First-principles data

| Compound | System | Theory | Remark | Result |
|---|---|---|---|---|
| a-In–Ga–Zn–O with cation ratio In:Ga:Zn = 10:1:1 | In atom (bonded to 6 O; 3.06 Å from the defect) at interstitial H (charge -1; as H on metal; nearest metals In at 1.8 Å, In at 2.6 Å, In at 2.9 Å, In at 3.0 Å and In at 3.1 Å) | LAK on r²SCAN geometries | such values missed their lab check, which had only other elements; a learned potential made the glass; the structure isn't a minimum in HSE06; usually not the lowest form at this charge | ¹¹⁵In NMR quadrupolar coupling parameter C_Q 356 MHz |
| a-InGaZnO4 at a low density of 5.24 g/cm³ | In atom (bonded to 5 O; 2.53 Å from the defect) at an O vacancy with one H 3.9 Å away (charge -1; as H on metal; the missing O was bonded to 2 In and 1 Ga; the metals nearest to the vacant site are In at 1.6 Å, In at 2.0 Å, In at 2.9 Å, In at 3.5 Å and Ga at 3.5 Å) | LAK on r²SCAN geometries | such values missed their lab check, which had only other elements; a learned potential made the glass; metals trap two of the electrons, and in HSE06 such forms are almost never as stable as charge +1 | ¹¹⁵In NMR quadrupolar coupling parameter C_Q -148 MHz |
| a-In–Ga–Zn–O with cation ratio In:Ga:Zn = 1:3:6 | In atom (bonded to 5 O; 3.32 Å from the defect) at an O vacancy holding one H (charge +1; as H on metal; the missing O was bonded to 3 In and 1 Zn; nearest metals In at 2.2 Å, In at 2.5 Å, Zn at 2.5 Å, In at 2.5 Å and In at 3.0 Å) | LAK on r²SCAN geometries | such values missed their lab check, which had only other elements; a learned potential made the glass | ¹¹⁵In NMR quadrupolar coupling parameter C_Q -141 MHz |
| amorphous indium gallium oxide with an atomic In:Ga ratio of 3:1 | In atom (bonded to 6 O; 3.85 Å from the defect) at interstitial H (charge +1; as a hydroxyl; nearest metals In at 2.4 Å, In at 2.4 Å, In at 2.8 Å, In at 2.9 Å and In at 2.9 Å) | LAK on r²SCAN geometries | such values missed their lab check, which had only other elements; a learned potential made the glass | ¹¹⁵In NMR quadrupolar coupling parameter C_Q -125 MHz |
| amorphous In-Zn oxide (In:Zn = 1:1) | In atom (bonded to 6 O; 3.60 Å from the defect) at an O vacancy (charge 0; the missing O was bonded to 2 In and 2 Zn; nearest metals In at 1.7 Å, In at 2.0 Å, Zn at 2.1 Å, Zn at 2.5 Å and In at 3.6 Å) | r²SCAN | such values missed their lab check, which had only other elements; a learned potential made the glass | ¹¹⁵In NMR quadrupolar coupling parameter C_Q -200 MHz; EFG asymmetry parameter η 0.80 |
| amorphous In-Ga-Zn oxide (In:Ga:Zn = 3:1:1) | In atom (bonded to 4 O; to 5 O without the defect; 2.31 Å from the defect) at an O vacancy (charge +2; the missing O was bonded to 3 In and 1 Zn; nearest metals Zn at 2.1 Å, In at 2.3 Å, In at 2.4 Å, In at 2.6 Å and Ga at 3.8 Å) | LAK on r²SCAN geometries | such values missed their lab check, which had only other elements; a learned potential made the glass | ¹¹⁵In NMR quadrupolar coupling parameter C_Q -208 MHz |
| a-In–Ga–Zn–O with cation ratio In:Ga:Zn = 3:2:1 | In atom (bonded to 4 O at 2.04 to 2.12 Å), quenched structure 5, no defects | r²SCAN with semicore states | such values missed their lab check, which had only other elements; a learned potential made the glass | ¹¹⁵In NMR quadrupolar coupling parameter C_Q -258 MHz |
| amorphous indium gallium oxide with an atomic In:Ga ratio of 2:1 | In atom (with a share of the trapped electrons; neighbours O at 2.21, 2.25, 2.31, 2.35 and 2.40 Å; nearest metal In at 2.84 Å; 5.91 Å from the defect) at interstitial H (charge -1; as a hydroxyl; nearest metals In at 2.5 Å, In at 2.6 Å, In at 2.7 Å, Ga at 2.8 Å and Ga at 3.1 Å) | r²SCAN | such values missed their lab check, which had only other elements; a learned potential made the glass; metals trap two of the electrons, and in HSE06 such forms are almost never as stable as charge +1; includes a lasting rearrangement of the glass | ¹¹⁵In NMR quadrupolar coupling parameter C_Q -229 MHz; EFG asymmetry parameter η 0.19 |